Computed values

Compound, Symmetry, Case, Theory, Remark, ¹⁸⁹Os isotropic hyperfine coupling constant [MHz]
monoclinic HfO2, P21/c, "Os on Hf's site, charge 0, spin 1, about C1 symmetry, nucleus: Os with 6 O at 1.94 to 2.17 Å, part of the defect and with the most spin", DD-PBE0 on HSE06 geometries, "transition-metal guests' couplings missed their lab check; much of the isotropic part may be the PAW potential's error; the PAW potential made test molecules' isotropic parts too large; the orbital term is left out, and may be large; the isotropic part lacks core polarization", -323
m-O2Zr, -, "Os(Zr) defect, charge -1, spin 1/2, about C1 symmetry, nucleus: Os with 6 O at 2.01 to 2.21 Å, part of the defect and with the most spin", PBEsol on HSE06 geometries, "transition-metal guests' couplings missed their lab check; much of the isotropic part may be the PAW potential's error; the PAW potential made test molecules' isotropic parts too large; the orbital term is left out, and may be large; the isotropic part lacks core polarization", -109